Computed values

In3Rh2Zr2 [C2/m] by DFT-r2SCAN -> absorption of a small sphere in water (400 to 700 nm) 14 μm²/μm³, absorption of a small sphere in water (700 to 1350 nm) 5.4 μm²/μm³